Crystal & Symmetry & Case & Theory & Remark & Result \\
\hline
RaMnTeO6 & P312, #149 & neutral Ar_i defect, relative to the pure elements, supercell of 27 atoms & DFT (PBEsol) & - & defect formation energy 2.10 eV \\
NbVC & P3m1, #156 & neutral Nb_V defect (site 2 of 3), relative to the pure elements, supercell of 36 atoms & r2SCAN+SOC & - & defect formation energy -0.06 eV \\
MnSn4Te5 & I4, #79 & (110)-oriented surface, 6.9 Å slab & r2SCAN+rVV10 & not the ground state; doubtful: it includes the strain energy of another functional's geometry & surface energy 0.35 J/m2 \\
Ca3Pt2Au & Cmmm, #65 & - & DFT (PBEsol) & - & density of states within about 0.2 eV of the Fermi level 0.309 states/eV per atom; shear modulus (Hill average) 31.69 GPa; Young's modulus (Hill average) 82.84 GPa; Poisson's ratio (Hill average) 0.307; longitudinal speed of sound in a polycrystal 3.502 km/s; transverse speed of sound in a polycrystal 1.848 km/s \\
TaW2MoP4 & P3m1, #156 & Zr_W defect (site 1 of 2), sublattice concentration 1/8 & DFT (r2SCAN) & - & substitution energy -1.94 eV \\
Mg2Au3Ag4 & C2/m & (100) surface, 8.7 Å film & hybrid DFT (HSE06) & - & work function 3.94 eV \\
NbFeGe & Pnma, #62 & (001)-oriented surface, 10.5 Å slab & PBEsol+SOC & - & net moment 0.74 μB/atom \\
TiMnGaC & P6_3mc, #186 & (10-10)-oriented surface, 10.2 Å slab & DFT (PBEsol) & - & work function 4.08 eV \\
alpha-B & R-3m, #166 & Sn_B defect (6-fold site), sublattice concentration 1/48 & PET-OMAD-S (machine-learned potential) & - & substitution energy 6.06 eV \\
LaPd6Te2 & Cm, #8 & neutral Pd_Te defect (5-fold site), 36-atom simulation cell & optB88-vdW & - & density of states within about 0.4 eV of the Fermi level 0.539 states/eV per atom \\
Co3Ni2Ag & P-6m2, #187 & (11-20)-oriented surface, 7.6 Å slab & hybrid DFT (HSE06) & doubtful: it includes the strain energy of another functional's geometry & surface energy 1.11 J/m2 \\
Na3TeH & Pm-3m & neutral H vacancy, 40-atom cell & hybrid DFT (HSE06) & - & calculated widest gap near the Fermi level 1.427 eV; calculated gap between filled and empty levels 1.008 eV; net spin moment of the cell 1 μB; largest spin moment on one atom 0.017 μB \\
Ag3Al & C2/c & Pd substituting for Ag (next to 8 Ag and 4 Al), 1 in 24 & DFT (r2SCAN) & - & density of states within about 0.4 eV of the Fermi level 0.282 states/eV per atom \\
Ca2BiF & P4/nmm, #129 & - & DFT (PBEsol) & - & energy of formation -2.00 eV/atom \\
Sc4AgZnGa2 & R-3m, #166 & La_Sc defect (8-fold site), sublattice concentration 1/16 & DFT (r2SCAN) & - & substitution energy 0.94 eV \\
MgHg2Te3 & Cmc2_1, #36 & (100)-oriented surface, 6.9 Å slab & hybrid DFT (HSE06) & - & ionization energy 6.00 eV \\
Cu8P & I4/mmm, #139 & - & DFT (r2SCAN) & - & density of states within about 0.4 eV of the Fermi level 0.305 states/eV per atom \\
SrLa3Ti4O12 & Pmm2, #25 & neutral Sr_La defect (site 3 of 3), relative to the pure elements, supercell of 40 atoms & DFT (r2SCAN) & - & defect formation energy -0.07 eV \\
Al6P4AsSb & Pm, #6 & neutral v_P defect (site 2 of 4), relative to the pure elements, supercell of 48 atoms & DFT (PBEsol) & - & defect formation energy 4.10 eV \\
Au2Zn3Sn2 & P6_3/mmc, #194 & In_Sn defect, sublattice concentration 1/12 & SevenNet-0 (machine-learned potential) & - & substitution energy -0.18 eV \\
Ti4Nb3Pt2 & P-3m1 & - & DFT (LDA) & doubtful: it includes the strain energy of another functional's geometry & energy of formation -0.52 eV/atom \\
BeAg2SnS4 & I-4, #82 & (100)-oriented surface, 14.1 Å slab & DFT (r2SCAN) & - & ionization energy 5.63 eV \\
Mo2CrRuN4 & P-3m1, #164 & (10-10)-oriented surface, 12.2 Å slab & DFT (PBEsol) & doubtful & mean distance to the nearest neighbour 2.038 Å; distance between the film's outermost nuclei 10.86 Å; shortest distance between two atoms 1.942 Å \\
V2OF4 & P-1, #2 & neutral Va_F defect (3-fold site), 28-atom simulation cell & DFT (PBEsol) & doubtful: it relaxed to a cell whose proportions differ from the given one's by over 8% & net spin moment of the cell 17 μB; largest spin moment on one atom 1.633 μB \\